DFT results

Al3Au2IrZrHf2 (Amm2, #38), Ti-on-Zr substitution, sublattice concentration 1/4 by r2SCAN -> lattice constant a 4.104 Å, lattice constant b 11.62 Å, lattice constant c 6.695 Å, mean distance from the doped site to its 11 nearest neighbours 2.982 Å, change in volume per atom -0.759 %
epsilon-iron monosilicide (P213, #198), Sn-on-Fe substitution, with 12.5% tin by PBEsol -> lattice constant a 4.511 Å, mean distance from the doped site to its 13 nearest neighbours 2.646 Å, change in volume per atom 7.480 %
ZnPdSr6 (P-31c, #163), Ni-on-Pd substitution, sublattice concentration 1/4 by r2SCAN -> lattice constant a 7.596 Å, lattice constant c 14.53 Å, mean distance from the doped site to its 6 nearest neighbours 2.974 Å, change in volume per atom -0.606 %
ordered PbHf0.5Ti0.5O3 (Cm, #8) by r2SCAN -> lattice constant a 5.930 Å, lattice constant b 5.775 Å, lattice constant c 7.949 Å
scandium(III) telluride (P-1, #2), Bi-on-Te substitution (4-fold site), sublattice concentration 1/18 by PBEsol -> lattice constant a 4.039 Å, lattice constant b 7.103 Å, lattice constant c 10.24 Å, mean distance from the doped site to its 4 nearest neighbours 2.960 Å, change in volume per atom -0.142 %
SnGe8C (R3m) by r2SCAN -> lattice constant a 3.945 Å, lattice constant c 48.60 Å, density 5.415 g/cm³, mean distance to the nearest neighbour 2.345 Å, shortest distance between two atoms 1.990 Å
D022 Pd3Ta (I4/mmm, #139), Re-on-Pd substitution (site 2 of 2), with 6.67% rhenium by r2SCAN -> lattice constant a 3.940 Å, lattice constant c 7.868 Å, mean distance from the doped site to its 12 nearest neighbours 2.767 Å, change in volume per atom 0.568 %
Cr3V2 (I4/mmm, #139), Ta-on-vanadium substitution, sublattice concentration 1/10 by r2SCAN -> lattice constant a 2.894 Å, lattice constant c 14.55 Å, mean distance from the doped site to its 8 nearest neighbours 2.569 Å, change in volume per atom 1.808 %
Sn5Pd2Mg4 (P2/m, #10), Cd-on-Sn substitution (site 2 of 3), sublattice concentration 1/15 by r2SCAN (remark: doubtful: the k-mesh, or the interpolation on it, may be too coarse) -> lattice constant a 7.637 Å, lattice constant b 3.305 Å, lattice constant c 9.339 Å, mean distance from the doped site to its 12 nearest neighbours 3.215 Å, change in volume per atom -0.819 %
Co2SrPAs (I4mm, #107) by PBEsol -> lattice constant a 3.777 Å, lattice constant c 11.65 Å, density 6.223 g/cm³, mean distance to the nearest neighbour 2.400 Å, shortest distance between two atoms 2.177 Å
ordered MoSSe0.5Te0.5 (Cm, #8) by HSE06+D3 -> lattice constant a 27.26 Å, lattice constant b 3.252 Å, lattice constant c 5.598 Å, density 6.318 g/cm³, mean distance to the nearest neighbour 2.452 Å, β of the conventional cell 101.4 °
Ga2AlP2As (P3m1), C substituting for P (site 3 of 4), 1 in 12 by r2SCAN -> lattice constant a 3.877 Å, lattice constant c 18.98 Å, mean distance from the doped site to its 4 nearest neighbours 2.044 Å, change in volume per atom -2.483 %
Pt5MgP (P4/mmm, #123) by r2SCAN -> lattice constant a 3.909 Å, lattice constant c 6.961 Å
Cu4ZrYSi4 (P4/mmm, #123) by PBEsol -> lattice constant a 3.833 Å, lattice constant c 9.948 Å
Ni6YGe6 (P6/mmm, #191) by r2SCAN -> lattice constant a 5.124 Å, lattice constant c 7.814 Å, density 8.196 g/cm³, mean distance to the nearest neighbour 2.462 Å, shortest distance between two atoms 2.419 Å
Ni3VSe4 (P-43m, #215) by r2SCAN -> lattice constant a 5.398 Å
Ga4Zn3Ca2Si (C222, #21) by r2SCAN -> lattice constant a 5.816 Å, lattice constant b 5.821 Å, lattice constant c 10.99 Å
Zn4S2SeTe (P3m1) by r2SCAN -> lattice constant a 3.987 Å, lattice constant c 26.18 Å
AgPd4Ti3 (Pmma, #51), Li-on-Pd substitution (site 2 of 2), sublattice concentration 1/16 by r2SCAN -> lattice constant a 9.115 Å, lattice constant b 5.689 Å, lattice constant c 4.776 Å, mean distance from the doped site to its 12 nearest neighbours 2.810 Å, change in volume per atom 0.050 %
SrAg2SiTe4 (I222) by r2SCAN -> lattice constant a 7.520 Å, lattice constant b 7.748 Å, lattice constant c 8.515 Å
SnInAu2 (R3m, #160) by PBEsol -> lattice constant a 3.913 Å, lattice constant c 20.29 Å, density 11.62 g/cm³, mean distance to the nearest neighbour 2.807 Å, shortest distance between two atoms 2.794 Å
TiZrMgO5 (Cmc21, #36), N-on-O substitution (site 5 of 5), with 5% nitrogen by HSE06 -> lattice constant a 3.818 Å, lattice constant b 10.06 Å, lattice constant c 10.32 Å, mean distance from the doped site to its 3 nearest neighbours 2.129 Å, change in volume per atom 0.700 %
YScSe2 (R-3m), S substituting for Se, 1 in 14 by r2SCAN -> lattice constant a 3.964 Å, lattice constant c 19.38 Å, mean distance from the doped site to its 6 nearest neighbours 2.591 Å, change in volume per atom -0.619 %
ordered In0.625Ga0.25Al0.125N (P3m1, #156), O-on-N substitution (site 2 of 8), sublattice concentration 1/24 by r2SCAN -> lattice constant a 3.396 Å, lattice constant c 22.31 Å, mean distance from the doped site to its 4 nearest neighbours 2.189 Å, change in volume per atom 0.488 %